Calculated properties

crystal	space group	functional	result
CoV2O7	R-3	r2SCAN+U	calculated direct gap Eg^dir 1.55 eV
AlZn2LiTe4	Pnma	r2SCAN+rVV10	net magnetization 0.0 μB per atom